DFT results

[HSE06] BNO₄ in P3₁21, no. 152: computed smallest direct gap = 8.19 eV, volumetric mass density = 3.29 g/cm3, decomposition energy ΔE_d (compound minus competing phases) = 532 meV per atom
[r²SCAN+rVV10] Tl2GaAlSe4 in P-4m2: volumetric mass density = 6.62 g/cm3, decomposition energy ΔE_d (compound minus competing phases) = 48 meV per atom, atomisation energy per atom = 3.51 eV per atom
[r2SCAN] Ti₃N₄ in I4/mmm, no. 139: E_form = -1.48 eV per atom
[HSE06] KTaS₃ in P6₃mc, no. 186: computed smallest direct gap = 0.62 eV